Calculated properties

Crystal & Space group & Theory & Result \\
\hline
Mg3CdTe4 & P-43m & r²SCAN+rVV10 & maximum electromechanical coupling coefficient k_t² 0.5 %; maximum longitudinal piezoelectric strain coefficient 4.2 pC/N; piezoelectric coefficient e33 along the direction of its maximum 0.16 C m⁻²; max. clamped-film piezoelectric constant e31,f 0.14 C m⁻²; maximum longitudinal piezoelectric voltage coefficient 58.6 mV m/N; maximum energy harvesting figure of merit e31,f²/ε 0.3 GPa \\
CdZn4O5 & I-4m2 & DFT (r2SCAN) & maximum electromechanical coupling coefficient k_t² 6.0 %; maximum longitudinal piezoelectric strain coefficient 11.3 pC/N; piezoelectric coefficient e33 along the direction of its maximum 1.10 C m⁻²; max. clamped-film piezoelectric constant e31,f 1.21 C m⁻²; maximum longitudinal piezoelectric voltage coefficient 102.6 mV m/N; maximum energy harvesting figure of merit e31,f²/ε 15.1 GPa \\
HgBeS2 & I-42d, tetragonal & DFT (r2SCAN) & maximum electromechanical coupling coefficient k_t² 0.5 %; maximum longitudinal piezoelectric strain coefficient 3.5 pC/N; piezoelectric coefficient e33 along the direction of its maximum 0.31 C m⁻²; max. clamped-film piezoelectric constant e31,f 0.36 C m⁻²; maximum longitudinal piezoelectric voltage coefficient 26.3 mV m/N; maximum energy harvesting figure of merit e31,f²/ε 1.1 GPa \\
ordered Cd0.8Zn0.2S & R3m, rhombohedral & DFT (r2SCAN) & maximum electromechanical coupling coefficient k_t² 1.0 %; maximum longitudinal piezoelectric strain coefficient 5.4 pC/N; piezoelectric coefficient e33 along the direction of its maximum 0.29 C m⁻²; max. clamped-film piezoelectric constant e31,f 0.31 C m⁻²; maximum longitudinal piezoelectric voltage coefficient 63.6 mV m/N; maximum energy harvesting figure of merit e31,f²/ε 1.2 GPa \\
In2TeS2 & I41md, tetragonal & r²SCAN+rVV10 & maximum electromechanical coupling coefficient k_t² 1.7 %; maximum longitudinal piezoelectric strain coefficient 8.4 pC/N; piezoelectric coefficient e33 along the direction of its maximum 0.20 C m⁻²; max. clamped-film piezoelectric constant e31,f 0.20 C m⁻²; maximum longitudinal piezoelectric voltage coefficient 127.8 mV m/N; maximum energy harvesting figure of merit e31,f²/ε 0.7 GPa \\
Sc2SnO5 & Amm2, orthorhombic & DFT (r2SCAN) & maximum electromechanical coupling coefficient k_t² 0.1 %; maximum longitudinal piezoelectric strain coefficient 1.1 pC/N; piezoelectric coefficient e33 along the direction of its maximum 0.19 C m⁻²; max. clamped-film piezoelectric constant e31,f 0.16 C m⁻²; maximum longitudinal piezoelectric voltage coefficient 12.5 mV m/N; maximum energy harvesting figure of merit e31,f²/ε 0.3 GPa \\
CuZn2AlTe4 & I-4, tetragonal & DFT (r2SCAN) & maximum electromechanical coupling coefficient k_t² 0.1 %; maximum longitudinal piezoelectric strain coefficient 1.1 pC/N; piezoelectric coefficient e33 along the direction of its maximum 0.08 C m⁻²; max. clamped-film piezoelectric constant e31,f 0.07 C m⁻²; maximum longitudinal piezoelectric voltage coefficient 12.2 mV m/N; maximum energy harvesting figure of merit e31,f²/ε 0.1 GPa \\
Mg3Ge9B36C & R3m, rhombohedral & DFT (r2SCAN) & maximum electromechanical coupling coefficient k_t² 6.1 %; maximum longitudinal piezoelectric strain coefficient 6.4 pC/N; piezoelectric coefficient e33 along the direction of its maximum 1.83 C m⁻²; max. clamped-film piezoelectric constant e31,f 0.24 C m⁻²; maximum longitudinal piezoelectric voltage coefficient 34.7 mV m/N; maximum energy harvesting figure of merit e31,f²/ε 0.3 GPa \\
CrP2O7 & P21, monoclinic & r²SCAN, with HSE06's ε∞ & maximum electromechanical coupling coefficient k_t² 1.3 %; maximum longitudinal piezoelectric voltage coefficient 49.0 mV m/N; maximum energy harvesting figure of merit e31,f²/ε 2.5 GPa; highest piezoelectric coupling k² for thickness-shear vibration 1.9 % \\
ordered Ga0.5Al0.5Sb & P-4m2, tetragonal & DFT (r2SCAN) & maximum electromechanical coupling coefficient k_t² 0.3 %; maximum longitudinal piezoelectric strain coefficient 2.4 pC/N; piezoelectric coefficient e33 along the direction of its maximum 0.20 C m⁻²; max. clamped-film piezoelectric constant e31,f 0.18 C m⁻²; maximum longitudinal piezoelectric voltage coefficient 19.3 mV m/N; maximum energy harvesting figure of merit e31,f²/ε 0.3 GPa \\
Mg3MoN4 & Pmn21 & DFT (r2SCAN) & maximum electromechanical coupling coefficient k_t² 10.5 %; maximum longitudinal piezoelectric strain coefficient 15.3 pC/N; piezoelectric coefficient e33 along the direction of its maximum 1.33 C m⁻²; max. clamped-film piezoelectric constant e31,f 1.30 C m⁻²; maximum longitudinal piezoelectric voltage coefficient 125.3 mV m/N; maximum energy harvesting figure of merit e31,f²/ε 15.7 GPa \\
AgGaTe2 & I-42d & r²SCAN+rVV10 & maximum electromechanical coupling coefficient k_t² 0.0 %; maximum longitudinal piezoelectric strain coefficient 0.8 pC/N; piezoelectric coefficient e33 along the direction of its maximum 0.04 C m⁻²; max. clamped-film piezoelectric constant e31,f 0.09 C m⁻²; maximum longitudinal piezoelectric voltage coefficient 7.4 mV m/N; maximum energy harvesting figure of merit e31,f²/ε 0.1 GPa \\
Ni2Co(PO4)2 & P21/c & a symmetry test for piezoelectricity & maximum electromechanical coupling coefficient k_t² 0.0 %; maximum longitudinal piezoelectric strain coefficient 0.0 pC/N; absolute c-axis piezoelectric strain coefficient d33 0.0 pC/N; piezoelectric coefficient e33 along the direction of its maximum 0.00 C m⁻²; max. clamped-film piezoelectric constant e31,f 0.00 C m⁻²; maximum longitudinal piezoelectric voltage coefficient 0.0 mV m/N \\
CaHo2ZrN4 & Fmm2, orthorhombic & DFT (r2SCAN) & maximum electromechanical coupling coefficient k_t² 21.8 %; maximum longitudinal piezoelectric strain coefficient 35.6 pC/N; piezoelectric coefficient e33 along the direction of its maximum 4.74 C m⁻²; max. clamped-film piezoelectric constant e31,f 4.83 C m⁻²; maximum longitudinal piezoelectric voltage coefficient 62.7 mV m/N; maximum energy harvesting figure of merit e31,f²/ε 43.3 GPa \\
gadolinium molybdate & C2/c, monoclinic & a symmetry test for piezoelectricity & maximum electromechanical coupling coefficient k_t² 0.0 %; maximum longitudinal piezoelectric strain coefficient 0.0 pC/N; absolute c-axis piezoelectric strain coefficient d33 0.0 pC/N; piezoelectric coefficient e33 along the direction of its maximum 0.00 C m⁻²; max. clamped-film piezoelectric constant e31,f 0.00 C m⁻²; maximum longitudinal piezoelectric voltage coefficient 0.0 mV m/N \\
BaSb2B2O7 & R32, rhombohedral & DFT (r2SCAN) & maximum electromechanical coupling coefficient k_t² 0.0 %; maximum longitudinal piezoelectric strain coefficient 1.2 pC/N; piezoelectric coefficient e33 along the direction of its maximum 0.07 C m⁻²; max. clamped-film piezoelectric constant e31,f 0.31 C m⁻²; maximum longitudinal piezoelectric voltage coefficient 9.7 mV m/N; maximum energy harvesting figure of merit e31,f²/ε 0.8 GPa \\
wurtzite zinc oxide & P63mc, hexagonal & DFT (r2SCAN) & maximum electromechanical coupling coefficient k_t² 8.0 %; maximum longitudinal piezoelectric strain coefficient 11.9 pC/N; piezoelectric coefficient e33 along the direction of its maximum 1.28 C m⁻²; max. clamped-film piezoelectric constant e31,f 1.31 C m⁻²; maximum longitudinal piezoelectric voltage coefficient 109.5 mV m/N; maximum energy harvesting figure of merit e31,f²/ε 18.4 GPa \\
tetracalcium trialuminate & I-43m, cubic & DFT (r2SCAN) & maximum electromechanical coupling coefficient k_t² 1.7 %; maximum longitudinal piezoelectric strain coefficient 4.9 pC/N; piezoelectric coefficient e33 along the direction of its maximum 0.39 C m⁻²; max. clamped-film piezoelectric constant e31,f 0.40 C m⁻²; maximum longitudinal piezoelectric voltage coefficient 83.4 mV m/N; maximum energy harvesting figure of merit e31,f²/ε 2.7 GPa \\
SrLaFeSnO6 & Pc & r²SCAN+U, with HSE06's ε∞ & maximum electromechanical coupling coefficient k_t² 0.3 %; maximum longitudinal piezoelectric voltage coefficient 10.1 mV m/N; maximum energy harvesting figure of merit e31,f²/ε 0.5 GPa; highest piezoelectric coupling k² for thickness-shear vibration 0.3 % \\
AgGaSiO4 & R3c, rhombohedral & DFT (r2SCAN) & maximum electromechanical coupling coefficient k_t² 4.1 %; maximum longitudinal piezoelectric strain coefficient 5.9 pC/N; piezoelectric coefficient e33 along the direction of its maximum 0.44 C m⁻²; max. clamped-film piezoelectric constant e31,f 0.30 C m⁻²; maximum longitudinal piezoelectric voltage coefficient 133.7 mV m/N; maximum energy harvesting figure of merit e31,f²/ε 2.3 GPa \\
Li2ErCuBr6 & C2 & r²SCAN+rVV10 & maximum electromechanical coupling coefficient k_t² 9.3 %; maximum longitudinal piezoelectric strain coefficient 26.3 pC/N; piezoelectric coefficient e33 along the direction of its maximum 0.43 C m⁻²; max. clamped-film piezoelectric constant e31,f 0.30 C m⁻²; maximum longitudinal piezoelectric voltage coefficient 331.6 mV m/N; maximum energy harvesting figure of merit e31,f²/ε 1.3 GPa \\
zinc-blende Ge0.5Si0.5 & - & DFT (r2SCAN) & maximum electromechanical coupling coefficient k_t² 0.0 %; maximum longitudinal piezoelectric strain coefficient 0.3 pC/N; piezoelectric coefficient e33 along the direction of its maximum 0.04 C m⁻²; max. clamped-film piezoelectric constant e31,f 0.04 C m⁻²; maximum longitudinal piezoelectric voltage coefficient 2.4 mV m/N; maximum energy harvesting figure of merit e31,f²/ε 0.0 GPa \\
V3MoO6 & R3 & r²SCAN+U, with HSE06's ε∞ & maximum electromechanical coupling coefficient k_t² 0.6 %; maximum longitudinal piezoelectric voltage coefficient 12.0 mV m/N; maximum energy harvesting figure of merit e31,f²/ε 0.1 GPa; highest piezoelectric coupling k² for thickness-shear vibration 0.5 % \\
ordered Mg0.5Cd0.5Te & P-4m2, tetragonal & r²SCAN+rVV10 & maximum electromechanical coupling coefficient k_t² 0.4 %; maximum longitudinal piezoelectric strain coefficient 3.8 pC/N; piezoelectric coefficient e33 along the direction of its maximum 0.14 C m⁻²; max. clamped-film piezoelectric constant e31,f 0.14 C m⁻²; maximum longitudinal piezoelectric voltage coefficient 48.6 mV m/N; maximum energy harvesting figure of merit e31,f²/ε 0.2 GPa \\